We ran r2SCAN meta-GGA on In₆GaSn₂ (C2/m, no. 12) and found that its states at the Fermi level is 0.39 per eV per atom. We ran r2SCAN meta-GGA on V₅Mo₄Mn (P4/mmm, no. 123) and found that its states at the Fermi level is 0.62 per eV per atom. When Sc₄Nb₂Al₃C₃ (C2/c, no. 15) is calculated with r2SCAN meta-GGA, the states at the Fermi level is 0.49 per eV per atom. When Sc5Au (C2/m) is calculated with r2SCAN meta-GGA, the states at the Fermi level is 0.87 per eV per atom. When TaMn4Ru (F-43m) is calculated with r2SCAN meta-GGA, the states at the Fermi level is 0.63 per eV per atom. We ran r2SCAN meta-GGA on LiEu₂Ge₃ (Pnnm, no. 58) and found that its states at the Fermi level is 0.61 per eV per atom. We ran r2SCAN meta-GGA on MgNiIrZn (F4̄3m, no. 216) and found that its states at the Fermi level is 0.38 per eV per atom. When CaCu₃Ga₂ (Cmcm, no. 63) is calculated with r2SCAN meta-GGA, the states at the Fermi level is 0.34 per eV per atom. When Pd₂Ag₅ (C2/c, no. 15) is calculated with r2SCAN meta-GGA, the states at the Fermi level is 0.27 per eV per atom. When Sc₆CuAu₅ (Cmmm, no. 65) is calculated with r2SCAN meta-GGA, the states at the Fermi level is 0.61 per eV per atom. When Pd₆SiBi₂ (Immm, no. 71) is calculated with r2SCAN meta-GGA, the states at the Fermi level is 0.33 per eV per atom. We ran r2SCAN meta-GGA on Ba2Sr6RhPt (Fm-3m) and found that its states at the Fermi level is 0.64 per eV per atom. We ran r2SCAN meta-GGA on Ti₄Ir₅Zn (P4/mmm, no. 123) and found that its states at the Fermi level is 0.63 per eV per atom. We ran r2SCAN meta-GGA on AgIn₆Sn₂ (C2/m, no. 12) and found that its states at the Fermi level is 0.43 per eV per atom. When MnCo₂GaN (P4/mmm, no. 123) is calculated with r2SCAN meta-GGA, the states at the Fermi level is 0.52 per eV per atom. We ran r2SCAN meta-GGA on PtAuSn₂ (Pmmn, no. 59) and found that its states at the Fermi level is 0.36 per eV per atom. We ran r2SCAN meta-GGA on Na₃CoMn₃S₈ (R3̄m, no. 166) and found that its states at the Fermi level is 0.33 per eV per atom. We ran r2SCAN meta-GGA on AgAuBi (F4̄3m, no. 216) and found that its states at the Fermi level is 0.32 per eV per atom. We ran r2SCAN meta-GGA on ZrMnAu₄ (P4/mmm, no. 123) and found that its states at the Fermi level is 0.39 per eV per atom. We ran r2SCAN meta-GGA on La3Cu4Zn4 (Immm) and found that its states at the Fermi level is 0.61 per eV per atom. We ran r2SCAN meta-GGA on Sc₈Ni₂Rh (C2/m, no. 12) and found that its states at the Fermi level is 0.82 per eV per atom. When Mg₈RuZn₂ (C2/m, no. 12) is calculated with r2SCAN meta-GGA, the states at the Fermi level is 0.44 per eV per atom. When LaRuPO (P4/nmm, no. 129) is calculated with r2SCAN meta-GGA, the states at the Fermi level is 0.30 per eV per atom. When Rb₄PaNp₃Te₈ (R3̄m, no. 166) is calculated with r2SCAN+rVV10, the states at the Fermi level is 0.24 per eV per atom. When Pd₇SnBi₂As₂ (I4/mmm, no. 139) is calculated with r2SCAN meta-GGA, the states at the Fermi level is 0.29 per eV per atom. We ran r2SCAN+U on K₃Mn₂O₈ (R3̄m, no. 166) and found that its states at the Fermi level is 0.29 per eV per atom. We ran r2SCAN meta-GGA on Nb₅AlSn₂ (I4/mcm, no. 140) and found that its states at the Fermi level is 0.57 per eV per atom. We ran r2SCAN meta-GGA on La₂Sc₃Sn₄ (P2₁/c, no. 14) and found that its states at the Fermi level is 0.60 per eV per atom. When CuAg2Au2Zn (Pmc21) is calculated with r2SCAN meta-GGA, the states at the Fermi level is 0.23 per eV per atom. When Sr₄CrTa₃O₁₂ (Im3̄m, no. 229) is calculated with r2SCAN+U, the states at the Fermi level is 0.18 per eV per atom. When Mg₅Rh₃ (Cmmm, no. 65) is calculated with r2SCAN meta-GGA, the states at the Fermi level is 0.22 per eV per atom. When CrCo₂Ni (P4/mmm, no. 123) is calculated with r2SCAN meta-GGA, the states at the Fermi level is 0.67 per eV per atom.